Simulation summary

Compound, Symmetry, Case, Theory, Result
intermetallic ScIrRhGa, F4̄3m, -, DFT-HSE06, density of states within about 0.2 eV of the Fermi energy 0.090 states/eV per atom; G_Hill 101.2 GPa; VRH-averaged elastic modulus E 259.3 GPa; c11 312.6 GPa; c12 140.8 GPa; c44 112.8 GPa
intermetallic La₃Zn₂Ga, P4/mmm, "ε_biax = +1.5% in the (100) plane, all other strains zero", DFT-HSE06, density of states within about 0.2 eV of the Fermi energy 0.906 states/eV per atom; energy difference ΔE with respect to the unstrained lattice 3.904 meV/atom; mean in-plane normal stress in the tension-positive convention 1.525 GPa
nickel(II) telluride (NiTe), R3̄m, -2% strain applied along the [11̄00] axis, r²SCAN-L, density of states within about 0.2 eV of the Fermi energy 0.687 states/eV per atom; mean magnitude of the group velocity on the Fermi surface 4.895 10⁵ m/s
Nb₂V₂C₃ (niobium vanadium carbide), R3m, -, DFT-r2SCAN, density of states within about 0.2 eV of the Fermi energy 0.551 states/eV per atom
intermetallic TiCoIrAl, Pmmm, at the lattice parameters of TiCoNiAl, DFT-PBEsol, density of states within about 0.2 eV of the Fermi energy 0.653 states/eV per atom; mean magnitude of the group velocity on the Fermi surface 3.207 10⁵ m/s; spin polarisation near the Fermi level -2.84 %; highest spin magnetic moment among all atomic sites 0.521 μ_B
PdCu, R-3m, on the lattice of PdAg, DFT-r2SCAN, density of states within about 0.2 eV of the Fermi energy 0.522 states/eV per atom; mean magnitude of the group velocity on the Fermi surface 6.008 10⁵ m/s; free-carrier plasma energy averaged over all directions 6.062 eV; Drude plasma frequency for light polarized in the basal plane 6.240 eV; c-axis Drude plasma frequency 5.689 eV; orientationally averaged ρλ figure of merit 9.129 10⁻¹⁶ Ω m²
ZrAuCu, P-6m2, -, MS-PBEl, density of states within about 0.2 eV of the Fermi energy 0.582 states/eV per atom; mean magnitude of the group velocity on the Fermi surface 4.766 10⁵ m/s
vanadium diphosphide (VP₂), C2/m, -, DFT-HSE06, density of states within about 0.2 eV of the Fermi energy 0.064 states/eV per atom
intermetallic BaAg₂PtAu, I4mm, -, DFT-HSE06, density of states within about 0.2 eV of the Fermi energy 0.268 states/eV per atom
TiZrVSe₆ (titanium zirconium vanadium selenide), R3, at the lattice parameters of TiZrSnSe₆, r²SCAN+SOC, density of states within about 0.2 eV of the Fermi energy 0.386 states/eV per atom; highest spin magnetic moment among all atomic sites 1.532 μ_B; largest orbital moment magnitude on any atom 0.054 μ_B
intermetallic YCu₂Ga₂, I4/mmm, -, DFT-r2SCAN, density of states within about 0.2 eV of the Fermi energy 0.421 states/eV per atom
D022 TaNi₃, -, -, HISS, density of states within about 0.2 eV of the Fermi energy 0.242 states/eV per atom; mean magnitude of the group velocity on the Fermi surface 6.811 10⁵ m/s
Fe2CoGe, P4/mmm, -, PBEsol+SOC, density of states within about 0.2 eV of the Fermi energy 0.964 states/eV per atom; highest spin magnetic moment among all atomic sites 2.323 μ_B; largest orbital moment magnitude on any atom 0.057 μ_B
La₃AuAl₃Si₂ (lanthanum gold aluminum silicide), P6̄2m, -, MS1, density of states within about 0.2 eV of the Fermi energy 0.438 states/eV per atom
intermetallic ZrCdCu, P6̄m2, -, AM05+SOC, density of states within about 0.2 eV of the Fermi energy 0.556 states/eV per atom; mean magnitude of the group velocity on the Fermi surface 4.279 10⁵ m/s
intermetallic MgPt₂Ni, Cmmm, -, DFT-HSE06, density of states within about 0.2 eV of the Fermi energy 0.238 states/eV per atom; spin polarisation near the Fermi level -12.08 %; highest spin magnetic moment among all atomic sites 1.342 μ_B